Q: What does TPSS give for a neutral Cu interstitial in GeSi4 [Cm] (30-atom cell, Si-rich) (remark: doubtful: it includes the strain energy of another functional's geometry)?
A: The formation enthalpy is 1.58 eV.

Task: estimate the AM05 result for monoclinic GaAlO3 [C2/m].
Answer: mean atomic volume 10.0 Å³/atom

Task: estimate the DFT-LDA result for the (001) surface of CdAs [Pbca, no. 61] (slab thickness = 12.3 Å) (remark: doubtful: it includes the strain energy of another functional's geometry).
Answer: surface formation energy 0.55 J m-2

Q: What does GGA-PBE give for the neutral Ga vacancy (V_Ga) in gallium phosphide (32-atom simulation cell) (remark: doubtful: the moment doesn't fit the electron count, so bands are partly filled on this k-mesh)?
A: The computed maximum bandgap in the neighbourhood of the Fermi energy is 1.226 eV and the computed highest occupied to lowest unoccupied eigenvalue gap is 0.000 eV.
Experimentally, undoped GaP (sphalerite, F-43m) has a band gap of 2.24 eV (298 K).

Task: estimate the GGA-PBE result for InSc5N6 [C2/m, no. 12].
Answer: harmonic mean of the directional hole effective masses 0.459 m₀, GH 134.6 GPa and VRH Young's modulus 327.1 GPa

Q: What does DFT-LDA give for the (010) surface of Ni2GeSi [Pmc2_1, no. 26] (slab thickness = 11.2 Å)?
A: The mean nearest-neighbour distance is 2.260 angstrom, the film thickness (nucleus to nucleus) is 9.697 angstrom and the shortest interatomic contact is 2.197 angstrom.

Task: estimate the GGA-PBE result for the (010) surface of ZrHfCo4Si4 [C2/m, no. 12] (slab thickness = 7.5 Å).
Answer: surface formation energy 2.57 J m-2

Q: What does PET-OMat-S+D3(BJ) (machine-learned potential) give for a freestanding sheet of NbBiC2 [R3m, no. 160] (2L)?
A: The cleavage energy is 0.61 J m-2.

Task: estimate the mBJ result for Al12P9SbAs2 [Cm, no. 8] (remark: doubtful).
Answer: CBM effective mass 0.37 m₀

Q: What does HSE06@PBE give for neutral antisite P on the As sublattice (P_As) in Ga3InP3As [P3m1, no. 156] (32-atom simulation cell)?
A: The computed maximum bandgap in the neighbourhood of the Fermi energy is 1.354 eV and the computed highest occupied to lowest unoccupied eigenvalue gap is 1.354 eV.

Task: estimate the GGA-PBE result for the (100) surface of MoTaN [P4/nmm, no. 129] (slab thickness = 7.7 Å).
Answer: work function φ 3.97 eV

Task: estimate the GGA-PBE result for the (11-20) surface of CuBi [P6_3/mmc, no. 194] (slab thickness = 6.6 Å).
Answer: work function φ 4.32 eV

Q: What does MACE-MPA-0+D3(BJ) (machine-learned potential) give for In3GaAsP3 [Pm]?
A: The bulk modulus is 70 GPa.

Q: What does GGA-PBE give for the (100) surface of Cd3SSe2 [Imm2, no. 44] (slab thickness = 8.6 Å)?
A: The electron affinity χ is 4.37 eV.

Task: estimate the PET-OMAD-S (machine-learned potential) result for a freestanding sheet of Si6As5P.
Answer: formation enthalpy -0.07 eV atom⁻¹

Q: What does GGA-PBEsol give for the (110) surface of cobalt monogermanide [Pm-3m, no. 221] (slab thickness = 6.1 Å)?
A: The work function φ is 4.77 eV.